DFT results

Compound	Space group	Method	Calculated least direct gap [eV]	Density [g/cm³]	Energy above competing phases [meV/atom]
Ni6Co2O9	P-31m	HSE06	3.95	6.55	92